According to r2SCAN+U, YMnW2O8 (yttrium manganese tungsten oxide) (P-1, triclinic) has a shear modulus of 52 GPa and a Young's modulus of 139 GPa.